Formula & Case & Method & Remark & Result \\
\hline
a-InGaZnO (In:Ga:Zn = 1:4:1) & O atom (of a hydroxyl; neighbours Ga at 1.90 Å (which has 5 O), Ga at 2.00 Å (6 O); H at 0.963 Å; 0.96 Å from the defect) at interstitial H (charge -1; as a hydroxyl; nearest metals Ga at 2.4 Å, Ga at 2.4 Å, Ga at 2.5 Å, In at 2.7 Å and In at 2.9 Å) & HSE06 on r2SCAN geometries & such values missed their lab check; a learned potential made the glass; metals trap two of the electrons, and in HSE06 such forms are almost never as stable as charge +1; includes a lasting rearrangement of the glass; the sign means little, as η is near 1 & ¹⁷O C_Q 7.70 MHz; quadrupolar asymmetry parameter ηQ 0.79 \\
amorphous InGaZnO4 of low density (5.53 g/cm³) & O atom (bonded to 2 In, 1 Ga and 1 Zn; 3.47 Å from the defect) at an O vacancy holding one H (charge -1; as H on metal; the missing O was bonded to 2 In and 1 Zn; nearest metals Zn at 1.7 Å, In at 1.7 Å, In at 2.3 Å, Zn at 3.2 Å and In at 3.3 Å) & LAK on r2SCAN geometries & such values missed their lab check; a learned potential made the glass; metals trap two of the electrons, and in HSE06 such forms are almost never as stable as charge +1 & ¹⁷O C_Q -2.98 MHz \\
amorphous In-Ga-O with In:Ga = 3:1 & O atom (bonded to 3 In; 3.33 Å from the defect) at an O vacancy holding one H (charge +1; as H on metal; the missing O was bonded to 3 In and 1 Ga; nearest metals Ga at 1.7 Å, In at 2.2 Å, In at 2.5 Å, Ga at 3.3 Å and In at 3.4 Å) & r²SCAN & such values missed their lab check; a learned potential made the glass & ¹⁷O C_Q 4.12 MHz; quadrupolar asymmetry parameter ηQ 0.85 \\
a-InGaZnO (In:Ga:Zn = 1:1:2) & O atom (bonded to 1 Ga and 2 Zn; 3.37 Å from the defect) at an O vacancy (charge 0; the missing O was bonded to 2 Ga and 1 Zn; nearest metals Ga at 1.5 Å, Ga at 1.8 Å, Ga at 3.2 Å, Zn at 3.3 Å and Zn at 3.4 Å) & LAK on r2SCAN geometries & such values missed their lab check; a learned potential made the glass; includes a lasting rearrangement of the glass & ¹⁷O C_Q 3.59 MHz \\
a-InGaZnO (In:Ga:Zn = 4:2:3) & O atom (bonded to 2 In and 2 Zn; 3.54 Å from the defect) at interstitial H (charge +1; as a hydroxyl; nearest metals Zn at 2.5 Å, In at 2.6 Å, Ga at 2.6 Å, In at 3.3 Å and Ga at 3.4 Å) & LAK on r2SCAN geometries & such values missed their lab check; a learned potential made the glass; includes a lasting rearrangement of the glass & ¹⁷O C_Q 2.10 MHz \\
amorphous In-Zn-O with In:Zn = 5:1 & O atom (bonded to 4 In; 3.10 Å from the defect) at interstitial H (charge -1; as a hydroxyl; nearest metals In at 2.5 Å, In at 2.6 Å, In at 2.6 Å, In at 2.7 Å and In at 3.0 Å) & LAK on r2SCAN geometries & such values missed their lab check; a learned potential made the glass; it may ionize in a larger cell; metals trap two of the electrons, and in HSE06 such forms are almost never as stable as charge +1; includes a lasting rearrangement of the glass & ¹⁷O C_Q -3.12 MHz \\
a-InGaZnO (In:Ga:Zn = 2:1:1) & O atom (of a hydroxyl; neighbours Ga at 1.96 Å (which has 4 O), Ga at 2.20 Å (5 O), In at 2.37 Å (5 O); H at 0.976 Å; 0.98 Å from the defect) at interstitial H (charge -1; as a hydroxyl; nearest metals Ga at 2.5 Å, Ga at 2.6 Å, In at 2.8 Å, Ga at 3.1 Å and Ga at 3.1 Å) & r²SCAN & such values missed their lab check; a learned potential made the glass; it may ionize in a larger cell; metals trap two of the electrons, and in HSE06 such forms are almost never as stable as charge +1; includes a lasting rearrangement of the glass & ¹⁷O C_Q -6.17 MHz; quadrupolar asymmetry parameter ηQ 0.04 \\
amorphous In-Zn-O with In:Zn = 1:3 & O atom (bonded to 1 In and 3 Zn; 3.88 Å from the defect) at interstitial H (charge -1; as a hydroxyl; nearest metals Zn at 2.2 Å, In at 2.4 Å, Zn at 2.5 Å, In at 2.6 Å and Zn at 2.6 Å) & r²SCAN & such values missed their lab check; a learned potential made the glass; it may ionize in a larger cell; metals trap two of the electrons, and in HSE06 such forms are almost never as stable as charge +1; includes a lasting rearrangement of the glass; the sign means little, as η is near 1 & ¹⁷O C_Q 2.61 MHz; quadrupolar asymmetry parameter ηQ 0.96 \\